According to PBEsol, the (001) surface of LaZn3As3 in C2/m has a work function of 5.1 eV.
According to r²SCAN, the (112) surface of NbNi2Cu in I4/mmm (no spin) has a work function of 4.7 eV.
At the r²SCAN level, a (011̄1)-oriented surface of CsY₂Si₂Te₂ in No. 164 shows a work function of 4.1 eV.
According to r²SCAN, the (103) surface of Pt2Zn in I4/mmm has a work function of 5.3 eV.
At the r²SCAN level, a (201)-oriented surface of TmRhGe in No. 62 shows a work function of 3.7 eV.
At the r²SCAN level, the (011) surface of Ni5Be6 in Immm (no spin) shows a work function of 4.4 eV.
At the r²SCAN level, a (130)-oriented surface of Ti₂Ge₃Si in No. 20 shows a work function of 4.2 eV.
According to r²SCAN+rVV10, a (112̄0)-oriented surface of CsCuPd₃Se₄ in No. 156 has a work function of 4.0 eV.
At the r²SCAN level, a (103)-oriented surface of NiCu₂Zn₂ in No. 139 (spin polarization neglected) shows a work function of 4.6 eV.
According to r²SCAN, a (331)-oriented surface of Ni₂ZnAl in No. 225 (spin polarization neglected) has a work function of 4.7 eV.
According to r²SCAN, a (041)-oriented surface of Mn₂CoSn₃ in No. 65 has a work function of 4.2 eV.
In the lab, NbSi2 (P6222) shows a work function of 4.18 eV (298 K). According to r²SCAN, a (101̄1)-oriented surface of hexagonal niobium disilicide has a work function of 4.7 eV.
At the r²SCAN level, the (01-12) surface of CoMnTe2 in P-3m1 shows a work function of 4.6 eV.
According to r²SCAN, the (011) surface of MoPt in Pmma has a work function of 4.8 eV.
According to r²SCAN, the (100) surface of ScW2N4 in Pnnm has a work function of 1.4 eV.
According to PBEsol, a (0001)-oriented surface of Ti₃Mo₂GeC₄ in No. 194 has a work function of 4.9 eV.
According to r²SCAN, the (0001) surface of Hf3Hg2N2 in R-3m has a work function of 4.5 eV.
According to r²SCAN, a (103)-oriented surface of PrNiRhAs₂ in No. 129 has a work function of 4.0 eV.
At the r²SCAN+D4 level, a (101̄2)-oriented surface of Sc₂TaS₆ in No. 162 shows a work function of 6.1 eV.
At the r²SCAN level, a (111)-oriented surface of Fe₃Pd₄ in No. 12 shows a work function of 4.3 eV.
At the r²SCAN level, a (0001)-oriented surface of ScV₂C₂ in No. 166 shows a work function of 4.4 eV.
According to r²SCAN, a (102)-oriented surface of Gd₂RhAg in No. 123 has a work function of 3.1 eV.
According to r²SCAN+rVV10, the (107) surface of Y2W5O2 in I4/mmm has a work function of 4.0 eV.
At the r²SCAN level, a (0001)-oriented surface of Sc₃PbB₅ in No. 187 shows a work function of 4.4 eV.